With r2SCAN, we obtain for an extra Rh atom in amorphous Ru37Ta37N26 (relaxed from the largest voids, mean over sites) (remark: not checked against measurements; a learned potential made the glass) an E_sol vs. bulk Rh of 0.77 eV.